[MACE-MPA-0 (machine-learned potential)] Rh3RuZr2Hf2 [#6], Amm2 order with 40% unlike pairs: volume per atom = 18.0 Å^3/atom
[AM05] AgLiAl2Te4 [I-4]: volume per atom = 30.4 Å^3/atom